Computed values

1. CH on the (111) surface of rhodium precovered with 2.0 CN species per nm², simulation cell of 1.01 nm² in the surface plane: rev-vdW-DF2 minimum adsorbate–surface C–Rh distance 1.96 Å, adsorbate C–H bond length 1.10 Å